Computed values

Formula; Symmetry; Case; Functional; Remark; Result; lab value
Cs2MgI2Br2; #139; -; r2SCAN+D3(BJ)-ATM; -; "directionally averaged hole effective mass (harmonic mean) 1.543 m₀; Γ-point frequency of the computational cell's topmost phonon branch 192.4 cm^-1; mixing enthalpy with respect to I4/mmm Cs2MgBr4 and I4/mmm Cs2MgI4 -24.93 meV atom⁻¹"; -
NaGaSiO4; #82; -; PBEsol; doubtful; directionally averaged hole effective mass (harmonic mean) 2.979 m₀; -
Rb3LaBr6; #148; -; LAK; doubtful; directionally averaged hole effective mass (harmonic mean) 5.549 m₀; -
Mg2Pb5S4Se3; #160; -; PBEsol; doubtful: the gap is so narrow that the bands may be inverted; directionally averaged hole effective mass (harmonic mean) 0.172 m₀; -
CaHgC4N4S4; I-4; -; PBEsol; doubtful: two programs disagree under PBEsol; directionally averaged hole effective mass (harmonic mean) 3.773 m₀; -
calcium zirconate; #161; -; PBEsol; -; "directionally averaged hole effective mass (harmonic mean) 2.030 m₀; G_H 75.44 GPa; Young's modulus (Voigt–Reuss–Hill average) 194.5 GPa; single-crystal elastic constant C11 285.6 GPa; single-crystal elastic constant C12 126.7 GPa"; CaZrO3 (Pnma): Young's modulus = 180 GPa (ceramic)
AgCuScAlS4; #82; -; r2SCAN+D3(BJ); -; "directionally averaged hole effective mass (harmonic mean) 1.457 m₀; Γ-point frequency of the computational cell's topmost phonon branch 429.6 cm^-1; mixing enthalpy with respect to I-42m AgCuAl2S4 and I-42m AgCuSc2S4 -6.324 meV atom⁻¹"; -
magnesium cyanamide; #166; under 4 GPa pressure; r²SCAN; -; directionally averaged hole effective mass (harmonic mean) 1.125 m₀; -
Cs2RbKF4; P2/m; -; PBEsol+D3(BJ); doubtful; directionally averaged hole effective mass (harmonic mean) 2.185 m₀; -
SrZnTeO5; C2/c; -; r²SCAN; doubtful; directionally averaged hole effective mass (harmonic mean) 2.030 m₀; -
Cu2ZrSTe2; #12; -; r²SCAN; -; directionally averaged hole effective mass (harmonic mean) 0.334 m₀; -
Cd4S2SeTe; #160; -; r²SCAN; -; directionally averaged hole effective mass (harmonic mean) 0.264 m₀; -
B4N3P; #8; -; r²SCAN; -; directionally averaged hole effective mass (harmonic mean) 0.309 m₀; -
LaBiIn2O6; #44; -; r²SCAN; doubtful; directionally averaged hole effective mass (harmonic mean) 3.795 m₀; -
RbSnSb; #160; -; PBEsol; doubtful: the gap is so narrow that the bands may be inverted; directionally averaged hole effective mass (harmonic mean) 0.212 m₀; -
LiAgAl2Te4; #82; -; mBJ; -; directionally averaged hole effective mass (harmonic mean) 0.598 m₀; -